[hybrid DFT (HSE06)] monoclinic hafnium oxide in No. 14, complex of C at the O position and Sc at the Hf position (CO–ScHf), charge +1, spin 1, on the O site with 3 Hf at a mean 2.08 Å, about C1 symmetry, nucleus: Hf with 6 O at 2.04 to 2.27 Å and 1 C at 2.46 Å, 2.46 Å from the atom with the most spin (remark: the ground state is unsure): net spin on the atom (in its Voronoi cell) = 0.092 electrons, net s spin on the atom (in its PAW sphere) = 0.003 electrons, net p spin on the atom (in its PAW sphere) = 0.005 electrons, net d spin on the atom (in its PAW sphere) = 0.069 electrons